Simulation summary

- ZnAl4O7 [C2/c], neutral Al vacancy (site 2 of 2), 48-atom cell, from the pure elements: DFT-PBEsol (remark: doubtful: the cell isn't fully relaxed) energy of formation 12.84 eV
- Hf2Ti2VN5 [R-3m], neutral Hf-on-V antisite, 40-atom cell, from the pure elements: r2SCAN-L (remark: doubtful: it includes the strain energy of another functional's geometry) energy of formation -1.65 eV